Calculated properties

When Ti4Hf2CN5 (#156) is calculated with r2SCAN, the volume is 10.3 Å³/atom.
When SnPbIn2Rb2 (#99) is calculated with LDA, the volume is 33.9 Å³/atom.
When CdPb2SnTe4 (P2/m) is calculated with LDA, the volume is 30.6 Å³/atom.
When TiZrNi2O6 (#146) is calculated with PBEsol, the volume is 10.4 Å³/atom.
When Pb2GeSiO8 (#12) is calculated with r²SCAN+rVV10, the volume is 11.0 Å³/atom.
When Sc2Ba3O7 (#139) is calculated with PBEsol, the volume is 15.3 Å³/atom.
We ran TM on GaAl4AsSb4 (R3m) (+1.5% biaxial strain in the (0001) plane) (remark: doubtful: the cell isn't fully relaxed) and found that its volume is 28.3 Å³/atom.
We ran r²SCAN+D3(BJ)-ATM on In3AlBa2Se4Te4 (#6) and found that its volume is 34.4 Å³/atom.
We ran PBEsol on Sn2Ni3Cu3 (#69) (+1.5% (100) biaxial strain) and found that its volume is 13.1 Å³/atom.
When Mg3PBrI2 (#6) is calculated with PBEsol, the volume is 32.4 Å³/atom.
We ran PET-MAD-S 1.6+D3(BJ) (machine-learned potential) on LuSe2 (C2/m) and found that its volume is 24.5 Å³/atom.
We ran PET-OMat-S (machine-learned potential) on Ba3Sr3P3I2Cl (Cm) and found that its volume is 36.9 Å³/atom.
When Al4PAs3 (Amm2) (at 4 GPa) is calculated with LAK, the volume is 21.8 Å³/atom.
We ran PBEsol on InZnPtMg (#216) and found that its volume is 16.9 Å³/atom.
When ZrCdRb2O4 (#82) is calculated with MACE-MPA-0 (machine-learned potential), the volume is 21.2 Å³/atom.
When GaAlIn2Te2Se2 (#1) is calculated with HSE06, the volume is 30.4 Å³/atom.